First-principles data

Compound & Symmetry & Functional & Remark & Result \\
\hline
BeCd3Se4 & No. 121 & HSE06 & - & wavenumber of the lowest-lying optical phonon at the Brillouin zone centre (negative if imaginary) 53.29 cm-1 \\
Au3KNa2PSb & No. 160 & WC & - & computed band gap Eg 0.29 eV \\
AlCuIrPt & No. 216 & HSE06 & doubtful: it includes the strain energy of another functional's geometry & formation energy per atom -0.67 eV per atom \\
ErHAt2 & P63/mmc & rVV10 & - & net spin moment 0.73 Bohr magnetons per atom \\
CdHg3S2SeTe & No. 8 & r2SCAN+SOC & - & formation energy referenced to the R3m phases of CdHg3Se3Te and CdHg3S3Te 2.139 meV/atom \\
CoNiW2As4 & P-3m1 & r2SCAN & - & density 10.86 g cm⁻³; mean NN distance 2.421 Å; unit-cell parameter a 3.456 Å; c 11.60 Å; mean distance d_avg of the 6 nearest atoms from the As site 2.470 Å \\
zinc-blende beryllium sulphide & No. 216 & PBEsol & without LO-TO splitting & highest phonon wavenumber at q = 0 (without LO–TO splitting) 576 cm-1 \\
CdMg7O8 & No. 65 & PBEsol & - & formation energy per atom -2.56 eV per atom \\